DFT results

LAK on r2SCAN geometries predicts that an O atom (of a hydroxyl; neighbours Zn at 1.93 Å (which has 4 O), Ga at 1.96 Å (5 O); H at 0.981 Å; 0.98 Å from the defect) at interstitial H (charge -1; as a hydroxyl; nearest metals Ga at 2.4 Å, Zn at 2.5 Å, Zn at 2.5 Å, Zn at 2.9 Å and Ga at 3.1 Å) in amorphous InGaZnO4 of low density (5.53 g/cm³) (remark: such values missed their lab check; a learned potential made the glass; it may ionize in a larger cell; metals trap two of the electrons, and in HSE06 such forms are almost never as stable as charge +1; includes a lasting rearrangement of the glass; the sign means little, as η is near 1) has a quadrupole coupling C_Q of ¹⁷O of 6.16 MHz and a field-gradient asymmetry η of 0.92.
LAK on r2SCAN geometries predicts that an O atom (bonded to 1 In and 3 Zn at 1.95 to 2.27 Å) in amorphous In-Ga-Zn oxide (In:Ga:Zn = 1:1:4) (defect-free, quenched sample 1) (remark: such values missed their lab check; a learned potential made the glass) has a quadrupole coupling C_Q of ¹⁷O of -1.88 MHz.
r²SCAN gives an O atom (bonded to 2 In, 1 Ga and 1 Zn; 3.44 Å from the defect) at an O vacancy (charge 0; the missing O was bonded to 1 In, 1 Ga and 1 Zn; nearest metals Ga at 1.7 Å, In at 1.8 Å, Zn at 2.5 Å, Zn at 3.3 Å and Zn at 3.5 Å) in amorphous phase of In-Ga-Zn-O with 1:3:6 cation stoichiometry (remark: such values missed their lab check; a learned potential made the glass) a quadrupole coupling C_Q of ¹⁷O of 5.73 MHz and a field-gradient asymmetry η of 0.16.
HSE06 on r2SCAN geometries predicts that an O atom (bonded to 3 In and 1 Zn at 2.10 to 2.28 Å) (the lower in coupling of 2 such) in amorphous indium-zinc oxide (1:1 In:Zn) (no defects, quench #1) (remark: such values missed their lab check; a learned potential made the glass; the sign means little, as η is near 1) has a quadrupole coupling C_Q of ¹⁷O of -2.35 MHz.
r²SCAN gives an O atom (of a hydroxyl; neighbours In at 2.17 Å (which has 6 O), In at 2.19 Å (6 O), In at 2.24 Å (6 O); H at 1.013 Å; 1.01 Å from the defect) at interstitial H (charge +1; as a hydroxyl; nearest metals In at 2.4 Å, In at 2.6 Å, In at 2.7 Å, In at 2.7 Å and Ga at 2.9 Å) in amorphous indium-gallium oxide (2:1 In:Ga) (remark: such values missed their lab check; a learned potential made the glass; the sign means little, as η is near 1) a quadrupole coupling C_Q of ¹⁷O of -3.44 MHz and a field-gradient asymmetry η of 0.83.
r²SCAN predicts that an O atom (bonded to 3 Ga; 2.80 Å from the defect) at an O vacancy holding two H (charge +2; as one H on metal and a hydroxyl; the missing O was bonded to 2 Ga and 2 Zn; nearest metals Ga at 1.8 Å, Zn at 2.2 Å, Ga at 2.3 Å, Zn at 2.5 Å and Ga at 3.2 Å) in amorphous gallium-zinc oxide (5:1 Ga:Zn) (remark: such values missed their lab check; a learned potential made the glass) has a quadrupole coupling C_Q of ¹⁷O of 6.43 MHz and a field-gradient asymmetry η of 0.05.
HSE06 on r2SCAN geometries gives an O atom (bonded to 4 In; 3.66 Å from the defect) at an O vacancy holding one H (charge +1; as H on metal; the missing O was bonded to 3 In; nearest metals In at 2.3 Å, In at 2.7 Å, In at 2.8 Å, In at 2.8 Å and In at 3.6 Å) in amorphous form of In2O3 (remark: such values missed their lab check; a learned potential made the glass) a quadrupole coupling C_Q of ¹⁷O of 1.56 MHz.
LAK on r2SCAN geometries predicts that an O atom (bonded to 2 Ga and 2 Zn; 2.43 Å from the defect) at interstitial H (charge -1; as a hydroxyl; nearest metals Ga at 2.4 Å, Zn at 2.4 Å, Zn at 2.7 Å, Zn at 3.1 Å and Zn at 3.2 Å) in amorphous gallium-zinc oxide (1:1 Ga:Zn) (remark: such values missed their lab check; a learned potential made the glass; metals trap two of the electrons, and in HSE06 such forms are almost never as stable as charge +1; includes a lasting rearrangement of the glass) has a quadrupole coupling C_Q of ¹⁷O of 1.68 MHz.